Simulation summary

Crystal & Symmetry & System & Theory & Result \\
\hline
Mn-Au compound Mn$_5$Au & Cmmm & - & optB86b-vdW & density of states within about 0.4 eV of the Fermi level 1.313 states/eV per atom; largest spin moment on one atom 3.608 μB \\
zirconium titanium cobalt silicide Zr$_2$TiCo$_2$Si$_3$ & Cmc2$_1$ & +2% biaxial strain in the (001) plane & AM05 & density of states within about 0.4 eV of the Fermi level 0.811 states/eV per atom \\